r²SCAN gives Cu incorporated on the Cd sublattice (Cu_Cd) in Hg₃CdS₄ [I4̄2m, tetragonal] (sublattice concentration 1/4) a unit-cell parameter a of 5.846 Å, a cell length c of 11.85 Å, a mean dopant-site bond length (CN = 4) of 2.297 Å and a lattice volume change on a per-atom basis of -2.611 %.
r2SCAN+D3(BJ)-ATM gives P incorporated on the Cu sublattice (P_Cu) in 2H delafossite cuprous aluminate (sublattice concentration 1/8) (remark: doubtful: the moment doesn't fit the electron count, so bands are partly filled on this k-mesh) a total spin magnetic moment of the cell of 0.875 μB and a largest atomic spin magnetic moment of 0.174 μB.
rMS-RPBEl predicts that a (100)-cut slab of dititanium carbide (Ti₂C) (thickness ≈ 10 Å, Zr substituted for the outermost Ti) has a WF of 3.37 eV.
r2SCAN+D3(BJ)-ATM+SOC predicts that Ta incorporated on the Sc sublattice (Ta_Sc) (site 1 of 2) in SnInSc₄C₂ [P6̄m2, hexagonal] (sublattice concentration 1/16) (remark: doubtful) has a substitutional energy of 0.19 eV.
r²SCAN gives neutral interstitial H (Hᵢ) in BiFeBa₂O₆ [I4/mmm, tetragonal] (30-atom simulation cell, with respect to the elemental phases) (remark: not the ground state) a formation energy E_f of -0.56 eV.
DD-PBE0 gives Pt substituting for V in B-V2O5 [C2/c] (8.33% Pt) a calculated largest energy gap near the Fermi level of 1.067 eV, a calculated HOMO-LUMO energy gap ΔEHL of 1.060 eV, a total spin magnetic moment of the cell of 1 μB and a largest atomic spin magnetic moment of 0.432 μB. When undoped V2O5 (Pmmn) is measured, the band gap is 2.3 eV.
PBEsol predicts that the (100) AgRbH₂Br₄ surface [I222, orthorhombic] (9.2 Å thick film) has an ionization potential of 5.61 eV.
HSE06+D3 predicts that an isolated sheet of Zr₃HfS₈ [R3̄m, rhombohedral] (2L) has a calculated lowest direct band-gap energy E_dir of 1.871 eV.
MACE-MPA-0 (machine-learned potential) gives GaTi₃O [Cmcm, orthorhombic] a bulk modulus B of 164 GPa.
HSE12+SOC predicts that the (010) Al₂In₃NP₄ surface [Cm, monoclinic] (5.9 Å thick film) (remark: doubtful: it includes the strain energy of another functional's geometry) has a surface energy per unit area of 0.88 J/m2.
PET-OMAD-S (machine-learned potential) predicts that the (0001) surface of PdCu3Ga3 [P63/m] (6.3 Å film) has a surface energy per unit area of 1.01 J/m2.
GAM gives Ti incorporated on the In sublattice (Ti_In) in wolframite-type indium vanadate [P2/c, monoclinic] (sublattice concentration 1/4) (remark: doubtful) a calculated largest energy gap near the Fermi level of 1.699 eV.
r2SCAN+D4 predicts that an isolated sheet of AlPSiS (remark: doubtful) has an ionization potential of 6.49 eV.
mBEEF gives the (112̄0) TlCaSbCl₆ surface [P312, trigonal] (10.5 Å thick film) an EA of 3.79 eV.
PBEsol predicts that a neutral Pt-on-Ge antisite (site 3 of 3) in Pd4PtNiGe3 [P1] (27-atom cell) has an average DOS within approximately ±0.4 eV of the Fermi level of 0.474 states/eV per atom.
HSE06 predicts that neutral interstitial O (Oᵢ) in Rh₃Y₇ [P6₃mc, hexagonal] (Y-rich environment, 40 atoms per supercell) (remark: doubtful: it includes the strain energy of another functional's geometry) has a formation energy E_f of -5.26 eV.
HSE03 predicts that NiSn4 [P4/nbm] has an average DOS within approximately ±0.2 eV of the Fermi level of 0.450 states/eV per atom.
vdW-DF-cx predicts that ScClI2 [C2/m] has a calculated largest energy gap near the Fermi level of 1.960 eV and a calculated HOMO-LUMO energy gap ΔEHL of 1.960 eV.
HSE06 predicts that TaNbC2 [P4/nmm] has an average DOS within approximately ±0.4 eV of the Fermi level of 0.271 states/eV per atom.
PBEsol predicts that NiIrScMg [F4̄3m, cubic] has an elastic stiffness c44 of 80.00 GPa, an isotropic Poisson ratio (VRH) of 0.341, a polycrystalline longitudinal sound velocity of 4.786 km s⁻¹, a polycrystalline transverse sound velocity of 2.351 km s⁻¹ and a Debye temperature derived from elastic moduli of 318.9 K.
r2SCAN+rVV10 predicts that Rh2NiGa3 [P4/mmm] has an average DOS within approximately ±0.4 eV of the Fermi level of 0.421 states/eV per atom.
PBEsol gives the (010) Zn₆Cu₂Mn surface [C2/m, monoclinic] (3.8 Å thick film) (remark: not the ground state) an average DOS within approximately ±0.2 eV of the Fermi level of 0.491 states/eV per atom and a largest atomic spin magnetic moment of 3.611 μB.
OFR2 predicts that AuPt₃Ca₂Ge₄ [P4̄m2, tetragonal] has an average DOS within approximately ±0.4 eV of the Fermi level of 0.422 states/eV per atom.
r2SCAN+SOC gives Cu₂WTi₃ [P4/mmm, tetragonal] (remark: doubtful: it includes the strain energy of another functional's geometry) a formation enthalpy of -0.03 eV/atom.
HISS+SOC predicts that the (010) surface of Sc3PTe [P21/m] (5.8 Å film) has a calculated electronic band gap of 0.00 eV.
mBEEF predicts that Ge incorporated on the In sublattice (Ge_In) in In₃Ni₃Mg₂ [P6₃/mcm, hexagonal] (sublattice concentration 1/12) (remark: doubtful: it includes the strain energy of another functional's geometry) has a substitutional energy of -0.21 eV.
HSE06 predicts that the (110) cubic potassium cesium antimonide surface (12.1 Å thick film) has an EA of 1.86 eV. In experiments on CsK2Sb (cubic, Fm-3m), the electron affinity is 1.1 eV (p-type photocathode).
r²SCAN gives Sr2MgBi2 [Cmc21] a Debye temperature derived from elastic moduli of 181.2 K.
HSE06 predicts that Al incorporated on the Pb sublattice (Al_Pb) in dugganite-type V₂Zn₃Pb₃TeO₁₄ (sublattice concentration 1/6) has a calculated largest energy gap near the Fermi level of 2.976 eV, a calculated HOMO-LUMO energy gap ΔEHL of 1.013 eV, a total spin magnetic moment of the cell of 1 μB and a largest atomic spin magnetic moment of 0.163 μB. In experiments on undoped V2Zn3Pb3TeO14 (trigonal, P321), the band gap is 3.68 eV.
HSE06 predicts that the (101) surface of CaBi2F8 [I4/mmm] (10.0 Å film) has a calculated lowest direct band-gap energy E_dir of 5.909 eV.
r²SCAN predicts that Pt₈NbTa₃ [Immm, orthorhombic] has an average DOS within approximately ±0.4 eV of the Fermi level of 0.377 states/eV per atom.
PBEsol gives Pb substituting for Ga (next to 6 Ga and 6 V) in V3MnGa2C2 [P3m1] (12.5% Pb) an average DOS within approximately ±0.4 eV of the Fermi level of 0.670 states/eV per atom, a spin polarisation of the electronic states near the Fermi level of 5.10 %, a total spin magnetic moment of the cell of 7.053 μB and a largest atomic spin magnetic moment of 1.575 μB.